Simulation summary

Zr2Rh2Pb [P4/mbm], (110) surface by PET-MAD -> non-dissociative N2 adsorption energy for structures optimised and evaluated with a machine-learning interatomic potential -1.50 eV
Ta2TcRhAs2(11-1) [P2_1/m, no. 11] by PET-MAD -> non-dissociative N2 adsorption energy for structures optimised and evaluated with a machine-learning interatomic potential -0.81 eV